DFT results

When SrIn₂As₂ (P2/m) is calculated with derived from AMSET without the carriers' screening of phonons (r2SCAN's bands fitted to HSE06's, with spin-orbit coupling), and from the phonons' Boltzmann equation (r2SCAN), the figure of merit zT at 600 K and optimal electron doping, with κ_l scaled from its 300 K value is 0.219.
When CsZnP (P6₃/mmc) is calculated with a thermal average over PBEsol's bands (fitted to HSE06's), the electron effective mass for conductivity calculations is 0.39 m_0.
When La₃GaTe₂ (C2/m) is calculated with HSE06, the ΔE_f is -1.45 eV/atom.
We ran r²SCAN on ScNbNi₂Ge₂ (R3m) and found that its mass density is 6.97 g/cm3, its formation energy ΔE_cp relative to the most competing phases is -6 meV per atom and its cohesion energy is 5.28 eV/atom.
We ran DD-RSH-CAM with spin-orbit coupling on BiGaTeO6 (P312) and found that its calculated E_g^dir − E_g (DD-RSH-CAM) is 0.03 eV.
When a (101)-oriented ZnInGaTe₄ surface (I4̄) is calculated with r2SCAN+rVV10, the surface energy σ is 0.47 J/m².
We ran Boltzmann equation in the hybrid HSE06 on AgCd₂AlS₄ (I4̄2m) and found that its off-diagonal share of the lattice thermal conductivity at room temperature in an HSE06 BTE calculation is 3.14 %, its κ_lat anisotropy (most conductive over least conductive direction) at room temperature in HSE06 is 1.04, its phonon thermal conductivity κ_ph at room temperature in the direction of poorest heat conduction, calculated with HSE06 is 2.77 W/m-K, its mean phonon Γ/ω (HSE06, 300 K) is 2.5 % and its average lattice thermal conductivity at room temperature from the Boltzmann transport equation (HSE06) is 2.85 W/m-K.
We ran phonons at Γ and the response to a field (r2SCAN+rVV10) on ordered Mg₀.₅Hg₀.₅Se₀.₅S₀.₅ (P3m1) (temperature: 900, bands: hse06, carriers: electrons, doping: 19) and found that its low-frequency dielectric constant used as input to AMSET is 12.0 and its effective polar-mode energy E_po is 22 meV.